Calculated properties

1. KNdW₂O₈ in C2/m: r2SCAN meta-GGA electron polaron mass 8.4 m_e
2. V₂O₅ in P2₁/c: r²SCAN+rVV10 and r²SCAN electron polaron mass 1.6 m_e
3. MgGa₂TeO₆ in C2/c: r2SCAN meta-GGA electron polaron mass 2.1 m_e, hole Frohlich coupling 5.02, hole polaron binding 368 meV
4. K₂B₂S₇ in C2/c: r2SCAN meta-GGA electron polaron mass 2.4 m_e, hole polaron mass 7.0 m_e
5. SrMg3TiN4 in Cm: r2SCAN meta-GGA electron polaron mass 2.7 m_e
6. TiO(IO₃)₂ in Cmc2₁: r²SCAN+rVV10 and r²SCAN electron polaron mass 2.5 m_e
7. Pd₂OF₂ in I4₁/amd: r2SCAN meta-GGA electron polaron mass 4.5 m_e
8. BiRuS in P2₁/c: r2SCAN meta-GGA electron polaron mass 0.52 m_e